Computed values

With r²SCAN, we obtain for a K interstitial in ferroelectric LN (remark: the guest may have taken a host atom's site) a Q_Bader(K), q = +1 of 0.79 e.